| crystal | system | functional | remark | vertical CTL from q = 0 to q = -1 with respect to the Si0.5Ge0.5 VBM [eV] | structural relaxation energy after vertical charging, q = 0 to q = -1 [eV] | ΔQ between the relaxed geometries of charge states 0 and -1 [amu^½ Å] |
|---|---|---|---|---|---|---|
| interstitial H near the interface of HfO2/SiO2 on Si0.5Ge0.5(001) strained to Si | 0.3 Å into the Si0.5Ge0.5 from interface 1, the upper (001) face of Si0.5Ge0.5 against SiO2, bonded to 1 Ge + 1 Si at charge +1, bonded to 1 Si at charge -1 | HSE06 | one site in one model; a metastable level; a lower state of another sort isn't counted; this method missed its lab check; includes rebonding | 1.03 | 0.82 | 12.4 |